Simulation summary

Crystal  Symmetry  Case  Functional  Result
Li2Mg3BeIn2Te8  P1  -  r2SCAN+rVV10  bulk modulus K 34 GPa
HfNb3Ge4Sb3Te  P4mm  -  GGA-PBEsol  bulk modulus K 125 GPa
MnP-type CoP  -  (011) slab, slab: large  RPBE  adsorption energy of atomic hydrogen at the GGA-RPBE level -0.10 eV
NiScTe2  Pmna  -  r²SCAN  net magnetic moment μ 0.0 μ_B/atom